Calculated properties

crystal	symmetry	case	method	result
tetragonal Ca₂HfNbSe₆	P4/mmm	on the lattice of Sr2HfNbSe6	hybrid DFT (HSE06)	density of states N(E) averaged over approximately E_F ± 0.2 eV 0.203 states/eV per atom
rhombohedral Ag₃NbSeTe₃	R3m	-	DFT (r2SCAN)	V/N 32.1 Å³ per atom
tetragonal cesium tin tribromide (CsSnBr₃)	P4/mbm	-1.5% biaxial strain in the (001) plane	DFT (PBEsol)	V/N 37.1 Å³ per atom
tetragonal vanadium(IV) selenide (VSe₂)	P4₂/mnm	-	PBEsol+SOC	density of states N(E) averaged over approximately E_F ± 0.2 eV 0.863 states/eV per atom; largest local spin magnetic moment μ_spin 0.259 μB; magnitude of the largest atomic orbital magnetic moment 0.004 μB
cubic Li₂CdMg	F4̄3m	-	DFT (PBEsol)	density ρ 3.332 g cm⁻³; mean distance to the closest neighbouring atom 2.900 Å; unit-cell edge length a 6.696 Å; average of the 8 shortest interatomic distances from the Mg site 2.900 Å
tetragonal W₂CoNiAl₄	P4/mmm	-	MACE-MPA-0 (machine-learned potential)	frequency of the lowest Γ-point optical mode (negative values denote imaginary frequencies) 36.51 cm⁻¹
rhombohedral Cd₆BeTe₇	R3m	-	MACE-MPA-0 (machine-learned potential)	elastic stiffness constant C44 10.54 GPa; Voigt-Reuss-Hill Poisson ratio ν_VRH 0.350; polycrystalline P-wave velocity 3.108 km/s; aggregate shear-wave velocity V_S 1.493 km/s; Θ_D (elastic) 153.3 K
tetragonal Bi₂RuFeO₆	P4/mmm	at 10 GPa	DFT (r2SCAN)	dilatation ΔV/V -4.619 %